Calculated properties

Ga<sub>3</sub>BAs<sub>4</sub> (space group P1, triclinic), Te replacing B, site fraction 1/4 by r2SCAN => net spin moment of the cell 1 μB, largest spin moment on one atom 0.238 μB
Sr<sub>2</sub>Sn<sub>2</sub>Bi (space group Cmmm, orthorhombic), (110)-oriented surface, film thickness 8.7 Å by HSE06 => density of states within about 0.2 eV of the Fermi level 0.473 states/eV per atom
Ga4Mn2Y (space group I4/mmm) by TM => net magnetic moment 0.69 μB/atom
Cd<sub>2</sub>SnO<sub>4</sub> (space group Pbam, orthorhombic), Tl replacing Cd, site fraction 1/8 by r2SCAN => substitution energy 1.82 eV
Sn<sub>3</sub>Ge<sub>4</sub> (space group C2/m, monoclinic), (001)-oriented surface, 12.8-Å-thick slab passivated with hydrogen by HISS (remark: doubtful: this k-mesh is coarse for a metal) => ionization energy 4.86 eV
ordered W<sub>0.5</sub>Mo<sub>0.5</sub>Pt<sub>2</sub>, (110)-cut slab, thickness ~8 Å, Ti replacing the outermost Mo atoms by HSE12s => computed band gap 0.00 eV
Fe<sub>5</sub>Al<sub>3</sub>B<sub>2</sub> (space group P4/mbm, tetragonal), neutral missing Al atom (15-fold site), 40-site supercell by MS-PBEl => density of states within about 0.4 eV of the Fermi level 0.530 states/eV per atom, spin polarisation near the Fermi level -41.32 %, largest spin moment on one atom 1.579 μB
Fr<sub>2</sub>PtI<sub>6</sub>, (111)-cut slab, around 13 Å in thickness, indices relative to the ordered structure's axes by HSE12 => ionization energy 6.21 eV